[r2SCAN] RbLaTa2O7 (P4/mmm), (001) surface: E_surf = 0.3 J m-2
[r²SCAN+rVV10] Sr2Pt2In (C2/c), (110) surface: E_surf = 1.0 J m-2
[r2SCAN] SiS2(112) (I-42d, tetragonal) (remark: may be polar): E_surf = 0.3 J m-2
[r2SCAN] ordered In0.2Al0.8N(130) (I-4, tetragonal): E_surf = 2.8 J m-2
[r2SCAN] Sc2BAs3O12(11-22) (P6_3/m, hexagonal) (remark: perhaps lowered by a distortion): E_surf = 1.0 J m-2
[r2SCAN] Fe13Ir3 (P4/mmm), (102) surface: E_surf = 2.7 J m-2
[r2SCAN] Sc2Sr2O5(110) (Ima2, orthorhombic): E_surf = 1.3 J m-2
[r2SCAN] Fe2PN3(110) (Cmc2_1, orthorhombic): E_surf = 1.4 J m-2
[r2SCAN] Be11CuSe12(101) (Fdd2, orthorhombic): E_surf = 0.1 J m-2
[r2SCAN] AlW2Ta(001) (P4/nmm, tetragonal): E_surf = 1.0 J m-2
[r2SCAN] Ga4ZnPt4Si3(221) (P-43m, cubic): E_surf = 1.1 J m-2
[r²SCAN+rVV10] ScAgTe2(01-12) (P3m1, trigonal): E_surf = 0.4 J m-2
[r2SCAN] ordered Zr0.2Ti0.8N(001) (I4/m, tetragonal): E_surf = 1.4 J m-2
[r2SCAN] Cu7Au5 (C2/m), (001) surface: E_surf = 1.1 J m-2
[r²SCAN+rVV10] In2Li2GeSe6(11-1) (Cc, monoclinic): E_surf = 0.5 J m-2
[r2SCAN] CoMoGe(110) (F-43m, cubic): E_surf = 1.8 J m-2